According to a mean-field microkinetic model on optB88-vdW//rev-vdW-DF2 (worse than guessing on published processes), thermal ALD of Ru on Ru(0001) from Ru(hfac)2(CO)2, then Al(CH3)3 (doses: 10 Pa for 2 s then 100 Pa for 10 s, with 5 s purges, hfac: hexafluoroacetylacetonate) (remark: this model missed its lab check; the model has no sink for the precursor's carbon, so any that stays limits growth; no growth of Ru, with solid C favoured; that may be false, as this functional puts deposition too far uphill) has a net number of Ru atoms deposited per unit area per cycle at 100 °C of 0.00 atoms/nm².